Calculated properties

We ran r²SCAN+D3 on γ-CuI [F-43m] and found that its ρ is 5.91 g/cm^3. Experiment gives it a density of 5.667 g/cm³ (zincblende).

We ran r²SCAN+U on MnVO3(AsO4) [P1] and found that its ρ is 4.06 g/cm^3 and its energy relative to competing phases is 35 meV per atom.

When Ba2CrWO6 [I4/mmm] is calculated with r²SCAN+U+rVV10, the ρ is 7.40 g/cm^3 and the energy relative to competing phases is 54 meV per atom.

We ran HSE on Tl2HgO2 [Pnnm] and found that its calculated energy gap is 1.31 eV.